## α-quartz SiO2(10-10) hydroxylated with 7.6 vicinal silanols per square nanometre, reaction O-H* + WF6 → O-WF5* + HF (first ligand exchange), 1.31 nm² slab cell
transition-state theory on HSE06-D3(BJ)//r2SCAN+rVV10 results
remark: r2SCAN+rVV10 missed its lab check on barriers
log10 r (r in s⁻¹ per free site), from the gas phase at 1 Torr and 100 °C: -3.1
log10 r (r in s⁻¹ per free site), from the gas phase at 1 Torr and 200 °C: -2.4
log10 r (r in s⁻¹ per free site), from the gas phase at 1 Torr and 300 °C: -1.9
log10 r (r in s⁻¹ per free site), from the gas phase at 1 Torr and 400 °C: -1.5
common logarithm of the rate constant in s⁻¹ for the adsorbed reactant to cross the barrier at 100 °C: 3.5
common logarithm of the rate constant in s⁻¹ for the adsorbed reactant to cross the barrier at 200 °C: 5.1

## H/Ge(100)-(2×1) (two H per dimer, one on each atom), recoil ejection of H from the surface, PKA: outermost H with 1 H–Ge bond to the surface, E_PKA = 3.311 eV, direction: outward normal, cell: 1.28 nm², temperature: 0 K, one trajectory
r2SCAN molecular dynamics results
hydrogen height increase Δh at 2.26 fs: 0.53 Å
hydrogen height increase Δh at 5.24 fs: 1.05 Å
hydrogen height increase Δh at 9.65 fs: 1.56 Å
hydrogen height increase Δh at 15.81 fs: 2.06 Å